compound  symmetry  case  method  remark  result
copper (Cu)  Fm-3m, cubic  decohesion at a (100) layer of palladium atoms substituting for copper, Γ_Pd = 3.92 nm⁻² (1 per 4 primitive 2D cells), cell charge q = 0, cleavage between atomic planes spaced by 1.79 Å, pre-cleavage state with Pd in the host  DFT (r2SCAN)  -  partial charge on palladium from Bader analysis -0.41 e; shortest palladium-copper distance 2.527 Å; expansion perpendicular to the sheet 0.15 Å
tungsten carbide (WC)  P-6m2, hexagonal  vacancy-mediated migration of palladium, substituting for C, as a complex with a vacant C site  DFT (r2SCAN)  -  QTAIM (Bader) net atomic charge of Pd at the saddle point -0.55 e; μ(Pd) at the transition state 0 Bohr magnetons; relaxation volume at the saddle point 14.9 Å³; minimum Pd-C distance at the transition state 2.10 Å; minimum Pd-W distance at the transition state 2.26 Å
molybdenum disilicide (MoSi2)  I4/mmm, tetragonal  vacancy-mediated migration of palladium, substituting for Si, as a complex with a vacant Si site  DFT (r2SCAN)  -  QTAIM (Bader) net atomic charge of Pd at the saddle point -0.79 e; μ(Pd) at the transition state 0 Bohr magnetons; relaxation volume at the saddle point 4.9 Å³; minimum Pd-Si distance at the transition state 2.41 Å; minimum Pd-Mo distance at the transition state 2.69 Å
rhodium silicide (RhSi)  Pnma, orthorhombic  vacancy-mediated migration of palladium, Si-substitutional, in a pair with V_Si, axes chosen so that c > a > b  DFT (r2SCAN)  -  QTAIM (Bader) net atomic charge of Pd at the saddle point -0.48 e; μ(Pd) at the transition state 0 Bohr magnetons; relaxation volume at the saddle point 3.3 Å³; minimum Pd-Si distance at the transition state 2.24 Å; minimum Pd-Rh distance at the transition state 2.56 Å
purple gold (AuAl2)  Fm-3m, cubic  palladium incorporated on the gold sublattice  DFT (r2SCAN)  -  partial charge on palladium from Bader analysis -3.83 e; magnetic moment on the Pd atom 0 Bohr magnetons; V_rel -2.5 Å³; shortest palladium-aluminum distance 2.55 Å
cobalt disilicide (CoSi2)  Fm-3m, cubic  vacancy-mediated migration of palladium, begun from Pd on an Si site and an Si vacancy, lowest pair configuration with Pd relocated to an Co site  DFT (r2SCAN)  a structure wasn't relaxed in its final electronic state  Bader charge on Pd in the most stable configuration -0.78 e; μ(Pd) in the lowest-energy state 0 Bohr magnetons; relaxation volume Ω_rel of the lowest-energy state -5.3 Å³; shortest Pd–Si interatomic distance in the most stable configuration 2.41 Å; shortest Pd–Co interatomic distance in the most stable configuration 2.57 Å
Ti2CN  I4_1/amd, tetragonal  vacancy-mediated migration of palladium, ordered-alloy cell, substitutional defect at Ti as a complex with a Ti monovacancy  DFT (r2SCAN)  -  Bader charge on Pd in the most stable configuration 0.43 e; μ(Pd) in the lowest-energy state 0 Bohr magnetons; relaxation volume Ω_rel of the lowest-energy state 1.4 Å³; shortest Pd–C interatomic distance in the most stable configuration 2.08 Å; shortest Pd–N interatomic distance in the most stable configuration 2.33 Å
ditungsten nitride (W2N)  I4_1/amd, tetragonal  palladium incorporated on the tungsten sublattice  DFT (r2SCAN)  -  partial charge on palladium from Bader analysis -0.37 e; magnetic moment on the Pd atom 0 Bohr magnetons; V_rel 3.4 Å³; shortest palladium-nitrogen distance 2.35 Å; shortest palladium-tungsten distance 2.62 Å
iridium dioxide (IrO2)  P4_2/mnm, tetragonal  palladium interstitial migration  DFT (r2SCAN)  -  Bader charge on Pd in the most stable configuration 0.73 e; μ(Pd) in the lowest-energy state 0 Bohr magnetons; relaxation volume Ω_rel of the lowest-energy state 12.7 Å³; shortest Pd–O interatomic distance in the most stable configuration 1.95 Å; shortest Pd–Ir interatomic distance in the most stable configuration 2.43 Å
Ru2Al3  I4/mmm, tetragonal  vacancy-mediated migration of palladium, begun from Pd on an Al site and an Al vacancy, lowest pair configuration with Pd relocated to an Ru site  DFT (r2SCAN)  -  Bader charge on Pd in the most stable configuration -1.56 e; μ(Pd) in the lowest-energy state 0.01 Bohr magnetons; relaxation volume Ω_rel of the lowest-energy state -6.2 Å³; shortest Pd–Al interatomic distance in the most stable configuration 2.58 Å; shortest Pd–Ru interatomic distance in the most stable configuration 2.77 Å
ZrC  Fm-3m  Pd on Zr's site  DFT (r2SCAN)  -  partial charge on palladium from Bader analysis 0.41 e; magnetic moment on the Pd atom 0 Bohr magnetons; V_rel -3.9 Å³; shortest palladium-carbon distance 2.37 Å